We ran r2SCAN meta-GGA on LaHfNbN3 in P2_1/m and found that its La 5d projected DOS at the Fermi level (states/eV per La atom) is 0.19, its La 4f projected DOS at the Fermi level (states/eV per La atom) is 0.083, its Hf 5d projected DOS at the Fermi level (states/eV per Hf atom) is 0.29, its Nb 4d projected DOS at the Fermi level (states/eV per Nb atom) is 0.89 and its N 2p projected DOS at the Fermi level (states/eV per N atom) is 0.11.